DFT results

With PBEsol on rescaled r²SCAN geometries, we obtain for S trapped at a vacancy in iridium in Fm$\bar{3}$m (remark: not checked against measurements; the small cell strains the interstitial, raising its energy) a log10 of the vacancies per host atom needed to trap half of the S (100 °C) of -64.2, a log10 of the vacancies per host atom needed to trap half of the S (400 °C) of -36.3 and a log10 of the vacancies per host atom needed to trap half of the S (800 °C) of -23.4.

With r²SCAN+rVV10 on rescaled r²SCAN geometries, we obtain for S trapped at a vacancy of Al in nickel monoaluminide in Pm$\bar{3}$m (remark: not checked against measurements; the lone vacancy reconstructs, with one Ni atom moved from its own site to a site of Al) a log10 of the vacancies per host atom needed to trap half of the S (100 °C) of -53.1, a log10 of the vacancies per host atom needed to trap half of the S (400 °C) of -29.5 and a log10 of the vacancies per host atom needed to trap half of the S (800 °C) of -18.6.

Calculations on S trapped at a vacancy of Ti in titanium aluminide in P4/mmm with r²SCAN+rVV10 on rescaled r²SCAN geometries (remark: not checked against measurements; run without spin, though r2SCAN would give the crystal moments) yield a log10 of the vacancies per host atom needed to trap half of the S (100 °C) of -32.4, a log10 of the vacancies per host atom needed to trap half of the S (400 °C) of -18.5 and a log10 of the vacancies per host atom needed to trap half of the S (800 °C) of -12.1.

With r²SCAN, we obtain for S trapped at a vacancy of Al in IrAl in Pm-3m (remark: not checked against measurements; the real crystal is probably full of vacancies, unlike this ideal one; the small cell strains the interstitial, raising its energy) a log10 of the vacancies per host atom needed to trap half of the S (100 °C) of -45.9, a log10 of the vacancies per host atom needed to trap half of the S (400 °C) of -25.9 and a log10 of the vacancies per host atom needed to trap half of the S (800 °C) of -16.7.

With r²SCAN, we obtain for S trapped at a vacancy in Mo in Im-3m (remark: not checked against measurements) a log10 of the vacancies per host atom needed to trap half of the S (100 °C) of -78.0, a log10 of the vacancies per host atom needed to trap half of the S (400 °C) of -44.0 and a log10 of the vacancies per host atom needed to trap half of the S (800 °C) of -28.2.

With r²SCAN, we obtain for S trapped at a vacancy in tungsten in Im$\bar{3}$m (remark: not checked against measurements) a log10 of the vacancies per host atom needed to trap half of the S (100 °C) of -96.0, a log10 of the vacancies per host atom needed to trap half of the S (400 °C) of -53.8 and a log10 of the vacancies per host atom needed to trap half of the S (800 °C) of -34.3.

With r²SCAN+rVV10 on rescaled r²SCAN geometries, we obtain for S trapped at a vacancy of Co in cobalt aluminide in Pm$\bar{3}$m (remark: not checked against measurements; run without spin, though r2SCAN would give the crystal moments; the small cell strains the interstitial, raising its energy) a log10 of the vacancies per host atom needed to trap half of the S (100 °C) of -51.2, a log10 of the vacancies per host atom needed to trap half of the S (400 °C) of -28.5 and a log10 of the vacancies per host atom needed to trap half of the S (800 °C) of -18.0.

With r²SCAN, we obtain for S trapped at a vacancy of Cu in copper dialuminide in I4/mcm (remark: not checked against measurements) a log10 of the vacancies per host atom needed to trap half of the S (100 °C) of -9.1, a log10 of the vacancies per host atom needed to trap half of the S (400 °C) of -5.8 and a log10 of the vacancies per host atom needed to trap half of the S (800 °C) of -4.3.